Calculated properties

GGA-PBEsol run on C2NbZr [Pmmn], 2 + 2 superlattice finished: mean Nb–neighbor distance (6 nearest neighbors) = 2.252 Å